O interstitial near the amorphous HfO2/amorphous In2O3 interface, 2.9 Å into the amorphous In2O3 from interface 2, bonded to 1 Hf + 2 In at charge +1, bonded to 4 In at charge -2, Fermi level at the VBM of amorphous In2O3, against O2 molecules | HISS (remark: one site in one model; the defect moves or rebonds away from this site; not checked against measurements) | E_f (q = 0): 0.41 eV